According to rVV10, a sheet of SnAsTe3 (R3m) (1 layer) has a work function φ of 5.14 eV.